Computed values

Crystal; Space group; Case; Theory; Mean N–O distance (defect N to 2 O neighbours) [Å]; Mean Al–O distance (defect Al to 3 O neighbours) [Å]
orthorhombic HfO2; Pca21; pair made of a nitrogen substitutional on oxygen and an aluminum substitutional on hafnium, C1-symmetric defect at the 3-fold O site, q = +3; PBEsol at r2SCAN's lattice; 1.348; 1.834